Computed values

a 4-layer stack of BN in Ab Bc Ab Bc stacking (sites labeled bottom to top, uppercase for anions, carriers induced equally by top and bottom gates, Fermi-Dirac occupations at 300 K, frozen geometry) was studied in rev-vdW-DF2 (remark: not checked against measurements; rough if the carriers fill a light pocket), where its E_F − E_VBM at a hole doping of 3×10¹³ cm⁻² equals -1 meV, its E_F − E_VBM at a hole doping of 1×10¹³ cm⁻² equals 34 meV and its E_F − E_VBM at a hole doping of 0.3×10¹³ cm⁻² equals 64 meV.

a 3-layer stack of H-MoTe2 in AbA BcB AbA stacking (sites lettered from the bottom, anions in capitals, doped by two symmetric gates, carriers at 300 K, atoms held fixed) was studied in rev-vdW-DF2 (remark: not checked against measurements; rough if the carriers fill a light pocket), where its E_F − E_VBM at a hole doping of 3×10¹³ cm⁻² equals -11 meV, its E_F − E_VBM at a hole doping of 1×10¹³ cm⁻² equals 21 meV, its E_F − E_VBM at a hole doping of 0.3×10¹³ cm⁻² equals 55 meV, its electron chemical potential referenced to the conduction band minimum (CBM) at n_2D = 0.3×10¹³ cm⁻² equals -75 meV, its electron chemical potential referenced to the conduction band minimum (CBM) at n_2D = 1×10¹³ cm⁻² equals -43 meV and its electron chemical potential referenced to the conduction band minimum (CBM) at n_2D = 3×10¹³ cm⁻² equals -9 meV.